{"compound": "monoclinic hafnium(IV) oxide", "space_group": "No. 14", "system": "Moᵢ center, net magnetization 1 μB (q = -3), 0 μB (q = -4)", "method": "DFT-r2SCAN", "remark": "one charge is never the lowest (negative U); one charge would lose its carrier to a band; such values missed their lab check", "Franck–Condon shift dFC in charge state -3, from the geometry of charge state -4 [eV]": 0.92, "Huang–Rhys factor on the q = -3 potential energy surface, starting from the q = -4 structure": 40, "effective phonon energy at charge -3, -3/-4 configuration coordinate [meV]": 17, "effective phonon energy at charge -4, -3/-4 configuration coordinate [meV]": 17}